Hf1 O3 Zn1 [#161] by PBEsol+U -> CBM effective mass 0.39 mₑ
Mo5 Nb4 Ta1 [#123] by GAM (remark: doubtful) -> DOS within ~0.2 eV of E<sub>F</sub> 0.787 states/eV per atom
Ni2 Si4 V1 Zr1 [#99] by DFT (r2SCAN) -> mean atomic volume 13.7 Å3/atom
As1 O8 Sc2 V1 [#82] by DFT (r2SCAN) -> median of the energy distribution of optical transitions 7.219 eV
SnTaMoS6 [P3m1], at 1.5 GPa by hybrid DFT (HSE06) -> calculated energy band gap 0.00 eV
In1 Nb1 Ru1 Sc1 [#99] by PET-MAD-S 1.6 (machine-learned potential) -> mean atomic volume 18.7 Å3/atom
Al4 Bi1 P3 [#121] by PET-OMAD-S (machine-learned potential) -> bulk modulus B<sub>0</sub> 69 GPa
Na2H4InO4I [P4/nmm] by DFT (r2SCAN) -> harmonic average of the effective mass of holes over crystal directions 1.321 mₑ
Ti2NbWC3 [Cm] by DFT-PBEsol -> average distance from the W site to its 4 nearest neighbors 2.112 Å
Fe2 La4 Os1 Rh1 Si8 [#8], under biaxial strain of +1.5% in the (001) plane, other dimensions fixed by DFT (r2SCAN) -> DOS within ~0.4 eV of E<sub>F</sub> 0.465 states/eV per atom, E(ε) − E(0) 7.649 meV atom⁻¹, direction-averaged in-plane stress σ<sub>ip</sub> (positive for tension) 4.336 GPa
Ca2 Cr1 F10 Mn1 [#2], at p = 6 GPa by hybrid DFT (HSE06) -> mean atomic volume 12.6 Å3/atom
BeCu2GeS4 [I-4], -0.5% biaxial strain in the (001) plane by DFT-PBEsol -> strong optical absorption onset E<sub>onset</sub> at 10 μm⁻¹ 1.664 eV, optical reflectivity at a wavelength of 589 nm 29.58 %, 589 nm refractive index 2.874, extinction coefficient at 589 nm 1.147, 193 nm refractive index 2.473, extinction coefficient at 193 nm 1.716